Task: estimate the DFT (PBE) result for TaNbP₂ (Imm2, orthorhombic).
Answer: a-axis lattice constant 3.324 Å, unit-cell parameter b 6.679 Å and c lattice constant 5.759 Å

Task: estimate the DFT (LDA) result for neutral Vac_O (next to 2 Hf and 1 Nb) in TiHf₂NbO₈ (Pmmm, orthorhombic) (supercell of 36 atoms).
Answer: avg. 1NN radial relaxation around the defect (+ outward, − inward) -0.088 Å and displacement d_max of the most displaced host atom 0.264 Å

Q: What does HSE06@PBE give for an ultrathin sheet of MgCdCl₄ (C2/m, monoclinic) (2-layer stack)?
A: The theoretical lowest direct band-gap energy E_dir is 5.452 eV.

Q: What does DFT (LDA) give for the (112̄0) face of ZnZrO₃ (R3c, rhombohedral) (5.3-Å-thick slab)?
A: The ionisation energy is 6.68 eV.

Q: What does SevenNet-l3i5 (machine-learned potential) give for Ti₂PBr (P6̄m2, hexagonal) (remark: doubtful: it relaxed to a cell whose proportions differ from the given one's by over 8%)?
A: The lowest Γ-point phonon frequency excluding acoustic modes (imaginary reported as negative) is 188.8 cm⁻¹.

Q: What does DFT (PBE) give for F_O in HfZrS₃O (Amm2, orthorhombic) (1 out of 4)?
A: The density of states within about 0.4 eV of the Fermi energy is 0.130 states/eV per atom.

Task: estimate the MACE-MPA-0 (machine-learned potential) result for Ni₆GeSi (P4/mmm, tetragonal).
Answer: volume per atom 11.1 Å³ per atom

Task: estimate the DFT (LDA) result for AlGaSb₂ (P4̄m2, tetragonal).
Answer: volume per atom 28.0 Å³ per atom

Q: What does DFT (PBE) give for AgCuZn₃ (P3m1, trigonal)?
A: The volume per atom is 16.2 Å³ per atom.

Task: estimate the MACE-MPA-0 (machine-learned potential) result for the (001) face of ScAlN₂ (I4₁/amd, tetragonal) (4.2-Å-thick slab).
Answer: surface formation energy 1.21 J/m2

Q: What does DFT (PBE) give for the (112̄0) face of VWCN (R3m, rhombohedral) (9.0-Å-thick slab)?
A: The E_vac − EF is 4.43 eV.

Task: estimate the DFT (PBE) result for C_N (site 2 of 4) in MoWN₂ (P3m1, trigonal) (1 out of 16).
Answer: density of states within about 0.4 eV of the Fermi energy 0.371 states/eV per atom

Task: estimate the HSE06+D3(BJ)-ATM result for the (100) face of SnSiO₄ (P4̄2₁m, tetragonal) (11.3-Å-thick slab).
Answer: ionisation energy 8.68 eV

Q: What does DFT (PBE) give for the (112̄0) face of PdFe (R3̄m, rhombohedral) (8.1-Å-thick slab)?
A: The E_vac − EF is 4.44 eV.

Task: estimate the PBE+D3(BJ) result for Ba₂SrPbO (P4/mmm, tetragonal) (remark: doubtful).
Answer: modulus of rigidity (Hill average) 29.18 GPa, E_Hill 69.94 GPa, isotropic Poisson ratio (VRH) 0.198, speed of sound (longitudinal, polycrystalline) 3.566 km/s, transverse acoustic velocity vT in polycrystalline form 2.188 km/s and ΘD (elastic) 226.7 K

Task: estimate the DFT (PBE) result for the (112̄0) face of InGaAlAs₃ (P3m1, trigonal) (6.2-Å-thick slab).
Answer: ionisation energy 5.00 eV